Calculated properties

Compound  System  Theory  Remark  Result
α-quartz SiO₂(10-10) covered with vicinal silanols at a density of 7.6 nm⁻²  band of the O-H stretch of OH bonded to Si (one mode per cell) at the reacting site after the step O-H* + HfCl4 → O-HfCl3* + HCl, 1.3 nm² cell  rev-vdW-DF2  the product may have lower forms  average length of the stretching bonds 0.974 Å
hydroxylated monoclinic HfO₂(-111), with 2.3 terminal OH and 2.3 bridging OH per nm²  reaction O-H* + ZnCl2 → O-ZnCl* + HCl (first ligand exchange), 1.31 nm² cell  r2SCAN+rVV10  -  TS bond length of the new H-Cl bond 1.30 Å; TS bond length of the new Zn-O bond 1.81 Å; TS bond length of the scissile O-H bond 2.47 Å; TS bond length of the scissile Zn-Cl bond 2.95 Å; lower limit for the imaginary reaction-coordinate frequency of the activated complex 279 cm⁻¹
unsupported 6-cation-layer (111) slab cleaved from ferroelectric o-HfO₂ (Pca21)  polar axis c, with 1 × (OH⁻ added on the positive face and H⁺ added on the negative face), doped with 1 Si for Hf per 45 Å² cell, dopants in the outermost cation layer at the polarization's positive face  one-shot HSE06 on r2SCAN+rVV10 orbitals and geometries  not checked against measurements  energy of solution of silicon from α-cristobalite, releasing monoclinic HfO₂ 0.967 eV per Si
hydroxylated α-Al₂O₃ (0001) facet with bridge-bonded OH at a surface concentration of 15.3/nm²  C atom (in C8H17Cu2N2; bonded to 3 H and C; C-C 1.53 Å; one of 4 alike) of the adsorbed product of the step O-H* + [Cu(iPr-amd)]2 → O-Cu2(iPr-amd)* + HiPr-amd (iPr-amd = N,N'-diisopropylacetamidinato), coverage 0.73 per nm²  r2SCAN+rVV10  the product may have lower forms  smallest bond length d(C–H) 1.09 Å; distance from C to its farthest bonded H neighbor 1.10 Å; height above the topmost non-hydrogen atom of the adsorbate-free surface 3.8 Å
β-Si₃N₄ (0001) facet functionalized with NH₂ at 6.0/nm² and NH at 6.0/nm²  Si atom (in a molecule with no bond to the surface; bonded to H and 3 N) of intact adsorbed SiH(NMe2)3, coverage 0.67 per nm²  r2SCAN+rVV10  -  Si-H bond distance 1.50 Å; Si-N bond distance 1.72 Å; height above the topmost non-hydrogen atom of the adsorbate-free surface 3.5 Å
clean InN(11-20)  reaction In(CH3)3(g) → In(CH3)2* + CH3* (dissociative adsorption; In(CH3)2 goes to the N atom and CH3 to the In atom) at two bonded surface atoms (bare In and bare N), 1.40 nm² cell  rev-vdW-DF2//r2SCAN+rVV10  not checked against measurements  reaction energy from separated reactants to product -1.85 eV
hydroxylated hexagonal La₂O₃(0001) with a surface OH concentration of 10.0 × 10¹⁴ cm⁻²  reaction O-La(iPrCp)2* + H2O → O-La(iPrCp)(OH)* + iPrCpH (co-reactant's ligand exchange; following O-H* + La(iPrCp)3 → O-La(iPrCp)2* + iPrCpH; the grafted La is bonded to one O and two OH of the surface), 1.20 nm² cell  r2SCAN+rVV10  -  d(H–C) at the TS (bond formed) 1.29 Å; d(La–O) at the TS (bond formed) 2.79 Å; TS bond length of the O–H bond that is cleaved 1.37 Å; TS bond length r(La–C), shortest of 5 bonds broken in the reaction 3.11 Å; length of the longest of 5 scissile La–C bonds in the TS geometry 4.42 Å; lower bound on the size of the imaginary frequency along the reaction coordinate at the TS 685 cm⁻¹
acid hydrolysis of the Ge–O bond in the GeO cluster model Ge(OH)-OGeOH by aqueous H₃O⁺  3 further explicit waters, etchant at 1 mol/L, a second alternative to the lowest path found, associative path  PBE0-D3(BJ)/SMD//B3LYP-D4  this method missed its lab check  activation free energy at 25 °C (largest rise from the reactants or any earlier minimum) 37.0 kJ mol⁻¹
clean C54-TiSi₂(001)  O atom (bonded to C; one of 2 alike) of intact adsorbed dicobalt hexacarbonyl tert-butylacetylene, coverage 0.64 per nm²  RPBE ΔSCF on r2SCAN+rVV10 geometries  its lab check passed, but had no case like this; the thin slab distorts; the surface is metastable, as it has a lower form; partly dissociated, with a bond stretched by over 18%; a charge-transfer final state, so the main line may lie higher  O 1s core-level binding energy (CLBE, Fermi-level reference, aligned to one measured peak) 532.73 eV
uncoated AlN(10-10) substrate  ordered monolayer of the carboxylic acid C7HF5O2 (R-COOH → RCOO* + H*, R = pentafluorophenyl, H* on a surface anion), 3.24 molecules per nm², 2 per cell  optB88-vdW on rev-vdW-DF2 geometries  this kind of calculation missed its lab check; such changes were mostly too negative  surface-dipole contribution to the work function change on coating (vacuum-level step, no band bending) -0.74 eV
free-standing rutile (P42/mnm) TiO₂(110) slab with 6 cation layers  2×1 cell, bare, doped with 1 Y for Ti and 1 interstitial H per 38 Å² cell, dopants in the second cation layer  LDA on r2SCAN+rVV10 geometries  the same calculation in r2SCAN+rVV10 missed its lab check  E_seg (vs. film center, negative = favorable) -0.062 eV per Y
polar orthorhombic ZrO₂ (space group Pca2₁)  (101) film at 0% biaxial strain, uniform polarization reversal with the polar and spacer layers swapping roles  HSE06 on r2SCAN+rVV10 geometries  another path to the same state is lower  theoretical band-gap energy (at the transition state) 6.1 eV
gaseous SnCl3(NiPr2)  name: trichloro(diisopropylamido)tin  binary-encounter-Bethe (BEB) theory on G0W0 levels//ωB97X-D3(BJ)  this method missed its lab check  peak value of the total electron ionisation cross-section Q_ion 33.0 Å²
N₂H₄* dissociation to NH₂NH* + H* on O/Ru(10-15) with 8.9 O atoms/nm²  1.35 nm² cell  rev-vdW-DF2  this method missed its lab check on clean surfaces' barriers; the layer rearranges into a higher form than its reference, and a lower one may exist; the search may have missed a lower arrangement of the layer  forward activation barrier from the adsorbed reactant 1.35 eV; Ea of the reverse step, with the products adsorbed apart as the reference 0.75 eV; change in apparent activation energy relative to the clean surface, both measured from the gas phase 0.54 eV
amorphous In-Ga-O with In:Ga = 2:1  In atom (with a share of the trapped electrons; neighbours O at 2.18, 2.22, 2.37, 2.38 and 2.52 Å; nearest metal Ga at 2.72 Å; 3.42 Å from the defect) at an O vacancy holding one H (charge -1; as H on metal; the missing O was bonded to 2 In and 1 Ga; nearest metals Ga at 1.9 Å, In at 2.1 Å, In at 2.3 Å, In at 3.2 Å and Ga at 3.3 Å)  DFT-r2SCAN  a learned potential made the glass; metals trap two of the electrons, and in HSE06 such forms are almost never as stable as charge +1  Δns in the atomic sphere relative to the same atom without the defect 0.13
initially bare 4H-SiC(11-20), after adsorbing 14.9 HF per nm²  1.07 nm² cell  rev-vdW-DF2//r2SCAN+rVV10  a rebuilt layer, which a real surface needn't reach; r2SCAN+rVV10 missed its lab check on level shifts  shift of the vacuum level from the unmodified surface, relative to the potential deep in the slab 0.42 eV
a-Al₂O₃/a-InGaZn₄O₇ stack  O atom (bonded to 1 Ga at 1.86 Å and 3 Zn at 2.00 to 2.11 Å; 3.3 Å from the defect's centre; 4.2 Å into the amorphous InGaZn4O7 from the interface) at an O vacancy (charge +2; 1.0 Å into the amorphous InGaZn4O7 from the interface) in a stack  HSE06 ΔSCF  atoms' shifts narrowly missed their lab check; one small model of the interface; includes a wider rearrangement of the stack  ΔBE (O 1s, same atom, with defect minus without) 0.08 eV
substitutional F on the O site in amorphous In-Zn-O (In:Zn = 1:1)  at an O site originally bonded to Zn at 1.96 Å, In at 2.09 Å, In at 2.14 Å, Zn at 2.22 Å  DFT-HSE06  a learned potential made the glass; not checked against measurements; one site in one model  Fermi level, counted upwards from the conduction band minimum, at which the ion takes two electrons and parts into a neutral O vacancy and a distant ion (charge +1) 0.73 eV
C substituting for Si at the coincidence interface of C54 TiSi₂(001) with Ti-terminated TiN(111)  most stable site, one solute atom per 1.38 nm², matched at 7:19 surface cells, rotated by 4.2°, TiN strained by -3.1% and -3.6%, with a the shortest axis and c the longest  DFT-r2SCAN  an idealized interface, with no sites tried inside the TiN; may not be fully relaxed; the host has moments that may be an artifact; the interface was relaxed in a higher electronic state  nearest Si neighbor distance of the C solute 1.85 Å; nearest Ti neighbor distance of the C solute 2.13 Å; Bader charge of the C solute -2.39 e; Voronoi cell volume of the C solute 11.5 Å^3
Ge dangling bond back-bonded to two Ge and one O near the GeO₂/Ge(001) interface  0.9 Å into the Ge from interface 1, total charge 0, reaction: Ge• + H2 → Ge-H + H  RPBE  one path at one site in one model; not checked against measurements  reaction energy for infinitely separated reactants and products 1.94 eV
overall reaction Pt(CH₃)₂(CO)₂(g) + (1/2) CH₃OH(g) = Pt(s) + (5/2) CO(g) + 2 CH₄(g)  -  optB88-vdW//rev-vdW-DF2  this method missed its lab check, putting depositions too far uphill  electronic contribution to the reaction energy -0.06 eV; Gibbs free energy of reaction at 200 °C and 1 bar partial pressure of each gas -2.02 eV; Gibbs free energy of reaction at 300 °C and 1 bar partial pressure of each gas -2.39 eV; Gibbs free energy of reaction at 400 °C and 1 bar partial pressure of each gas -2.75 eV
BP (F-43m) with Ge on 1.56% of the P sites (6.7×10²⁰ cm⁻³)  periodic array of neutral dopants, at the undoped r2SCAN lattice, no spin-orbit coupling  TASK on r2SCAN geometries  not checked against measurements  number of free holes contributed by each dopant atom 1
clean Al(100)  recoil ejection of Al from the surface, kick along the outward normal to the Al atom, which has 12 Al-Al bonds to the surface and lies 2.03 Å below the highest atom, 1.27 nm² cell at 0 K, one trajectory after a recoil of 12.36 eV  r2SCAN molecular dynamics  -  Al restoring force (t = 5.79 fs) 2.94 eV/Å; Al restoring force (t = 11.97 fs) 5.87 eV/Å; Al restoring force (t = 17.89 fs) 5.11 eV/Å; Al restoring force (t = 26.33 fs) 0.65 eV/Å; Al restoring force (t = 35.3 fs) -0.16 eV/Å; Al restoring force (t = 42.75 fs) 0.70 eV/Å
gaseous MgCp(tBu)  name: (tert-butyl)(cyclopentadienyl)magnesium  PBE0-D3(BJ)//ωB97X-D3(BJ)  not checked against measurements  ionisation energy (vertical) 7.57 eV; AIE 6.79 eV